{"compound": "fluorinated (110) surface of rutile SnO2 bearing 9.3 F atoms per nm²", "system": "reaction Sn* + N2H4(g) → Sn(N2H4)* at a top Sn atom (originally bonded to 5 O and 1 F), 1.29 nm² surface cell", "method": "rev-vdW-DF2//r²SCAN+rVV10", "remark": "not checked against measurements; a state may be metastable; sensitive to the slab's thickness", "reaction energy ΔE for taking up the ligand [eV]": -1.12}
{"compound": "C-for-Si substitution in the near-interface region of the Al2O3/4H-SiC(0001) stack", "system": "0.6 Å deep in 4H-SiC from interface 2, Al2O3 on the (000-1) C face, 4-fold C-coordinated site", "method": "r2SCAN", "remark": "one site in one model; shallow levels aren't counted; includes a wider rearrangement of the stack", "q(EF = E_VBM), 4H-SiC [e]": 2, "stable charge state at the CBM of 4H-SiC [e]": -2}
{"compound": "aq. reaction producing SiF3(OH) + Sn(OH)4 from H2O + Sn(OH)3(OSiF3)", "system": "1 molar in pure water, molecules treated as undissociated, explicit solvent omitted", "method": "PBE0-D3(BJ)/SMD//B3LYP-D4", "remark": "checked against only a few measurements", "ΔG_rxn at 25 °C [kJ mol⁻¹]": 0.8}
{"compound": "slab of Si(110) whose top-layer atoms are each capped with one F", "system": "etch step (*Si)(*SiF)SiF2 + F(g) → (*Si)SiF3 + *SiF• (F• breaking the Si-Si chain bond; once the site has reacted with 1 F2), 1.25 nm² surface cell", "method": "r²SCAN+rVV10", "remark": "its k-points omit Γ, so the gap may be too wide", "highest occupied level of the slab relative to the vacuum level before reaction [eV]": -7.08, "vacuum-aligned LUMO level of the starting slab [eV]": -5.07, "highest occupied energy level of the slab relative to vacuum after the reaction step and removal of any gaseous product [eV]": -6.09, "slab LUMO energy vs. vacuum after reaction, with any gas-phase product removed [eV]": -5.13}
{"compound": "RuO2 (ruthenia)", "space_group": "P42/mnm, No. 136", "system": "S_{i} migration", "method": "RPBE on rescaled r²SCAN geometries", "remark": "not checked against measurements; run without spin, though r2SCAN would give the crystal moments; a lower path may have been missed", "diffusion barrier along [001] without ZPE correction [eV]": 1.30, "activation energy for migration parallel to [001] including r2SCAN zero-point energy [eV]": 1.23}
{"compound": "WSe2 6-layer with stacking sequence AbA/BcB/AbA/CaC/BcB/CaC", "system": "anion positions in capital letters, lowest atomic plane first", "method": "rev-vdW-DF2 with spin-orbit coupling", "remark": "not checked against measurements", "layer-resolved CBM weight (layer 5, numbered bottom to top) [%]": 40, "layer-resolved CBM weight (layer 6, numbered bottom to top) [%]": 14}
{"compound": "gaseous NiMe2(tmeda)", "system": "name: dimethyl(tetramethylethylenediamine)nickel", "method": "binary-encounter-Bethe (BEB) theory on Hartree-Fock orbitals with an ωB97M-V threshold", "remark": "not checked against measurements", "total electron ionization cross section at 8 eV [Å²]": 0.320, "total electron ionization cross section at 10 eV [Å²]": 1.07, "total electron ionization cross section at 12 eV [Å²]": 1.99, "total electron ionization cross section at 15 eV [Å²]": 4.22, "total electron ionization cross section at 20 eV [Å²]": 9.57, "total electron ionization cross section at 30 eV [Å²]": 18.5}
{"compound": "non-crystalline Ga2O3", "system": "O atom (bonded to 3 Ga; 3.88 Å from the defect) at interstitial H (charge -1; as a hydroxyl; nearest metals Ga at 2.5 Å, Ga at 2.6 Å, Ga at 2.9 Å, Ga at 3.2 Å and Ga at 3.2 Å)", "method": "LAK on r²SCAN geometries", "remark": "such values missed their lab check; a learned potential made the glass; it may ionize in a larger cell; metals trap two of the electrons", "¹⁷O quadrupolar coupling constant C_Q [MHz]": 3.52}
{"compound": "ferroelectric Pca2_1 Hf0.5Zr0.5O2(001) film sandwiched between W(110) electrodes under short-circuit conditions", "system": "8 cation planes thick, ordered alloy, bcc W strained to fit the film, abrupt single-domain model, polarization counted from cubic fluorite, with Ti in place of all the outermost cations at its top interface, polarized away from the top interface", "method": "TASK on r²SCAN+rVV10 geometries", "remark": "not checked against measurements", "out-of-plane electric field Ez inside the film (negative if antiparallel to P) [MV/cm]": 1.4}
{"compound": "wurtzite zinc monoxide", "space_group": "P63mc, No. 186", "system": "As substituting for O (As_{O}), M_tot = 2 μ_B at q = +1, M_tot = 1 μ_B at q = 0", "method": "HISS + one-dimensional multiphonon theory with HSE06 coupling", "remark": "the carrier changes its orbital on the way; from an extrapolated curve; other routes probably dominate; such values missed their lab check badly, and real capture can be far faster", "direct nonradiative multiphonon electron capture cross section at T = 300 K, initial charge state +1 [cm²]": 6.1e-18}
{"compound": "α-cristobalite SiO2(101) surface with 4.9 single silanol groups/nm²", "system": "reaction O-WF5* + HCOOH → O-WF4(O2CH)* + HF (co-reactant's ligand exchange; following O-H* + WF6 → O-WF5* + HF; the grafted W is bonded to one O of the surface), 1.63 nm² supercell", "method": "r²SCAN+rVV10", "change in zero-point energy from the adsorbed initial state to the transition state [eV]": -0.04, "vibrational zero-point contribution to the saddle-point energy relative to the reactants at infinite separation [eV]": 0.01, "ZPE contribution to the adsorption energy of the intact reactant [eV]": 0.05, "change in zero-point energy from isolated reactants to isolated products [eV]": -0.08}
{"compound": "the aqueous cleavage of the Si-O bond of Si(OH)3-OC(O)CH3 (a cluster model of deposited SiO2) by H3PO4", "system": "3 further explicit waters, etchant at 1 mol/L, associative path", "method": "PBE0-D3(BJ)/SMD//B3LYP-D4", "remark": "this method missed its lab check; in ωB97M-V/SMD it lies below a neighboring minimum, so is no barrier from that side", "ΔG_TS2 (Si-O breaking + 2 H transfers, T = 25 °C, relative to the free reactants) [kJ mol⁻¹]": 14.0}